DFT results

Task: estimate the r2SCAN meta-GGA result for the Ni$_{C}$ defect in diamond (carbon) (in its lowest form at each charge) (remark: the spin is unsure).
Answer: transition level ε(0/−) measured from the VBM 2.24 eV, pressure coefficient of ε(0/-1) − E$_{V}$ 4 meV/GPa and pressure coefficient of E$_{C}$ − ε(0/-1) 1 meV/GPa
Measurements on C (diamond, Fd-3m) find a defect level above the valence band of 3 eV (for Ni, substitutional Ni, 0/- transition (acceptor), photo-EPR).

Task: estimate the r2SCAN ΔSCF on r2SCAN+rVV10 geometries result for an O atom (bonded to 2 Si of the surface) of reacted MoO2Cl2 (split into Cl2MoO (on N) and O (on Si)) on Si(100)-(2×1), with one NH2 and one H on each dimer, and every NH2 on the same side of the row (coverage 0.85 per nm²) (remark: not checked against measurements; other products may be lower).
Answer: O 1s core-level shift with respect to Mo-bound O in gaseous MoO$_{2}$Cl$_{2}$ -2.83 eV, initial-state part of BE(O 1s) − BE(1s of Mo-bonded O in MoO$_{2}$Cl$_{2}$ gas) -1.64 eV and final-state contribution to the O 1s core-level shift relative to O bonded to Mo in gas-phase MoO$_{2}$Cl$_{2}$ -1.19 eV

Task: estimate the DFT (PBEsol) result for the band of the O-H stretch of weakly hydrogen-bonded OH bonded to Si (2 modes per cell) at the reacting site after the step O-H* + Si(nPr)Cl3 → O-Si(nPr)Cl2* + HCl on hydroxylated (101) face of α-cristobalite SiO$_{2}$ with 4.9 OH nm⁻² present as single silanols (1.6 nm² cell) (remark: such values missed their lab check in r2SCAN+rVV10; the product may have lower forms).
Answer: intensity-weighted centroid of the harmonic frequencies 3569 1/cm

Q: What does r2SCAN+rVV10 give for EtNH2 adsorbed on bare Ge(100), with buckled dimers (p(2×2)) (coverage 0.78 per nm², intact)?
A: The substrate deformation energy E$_{def}$,sub is 0.11 eV, the E$_{def}$(adsorbate) is 0.03 eV, the interaction term of the adsorption energy, with adsorbate and surface in their deformed geometries is -1.72 eV and the nonlocal correlation contribution to the adsorption energy (dispersion) is -0.25 eV.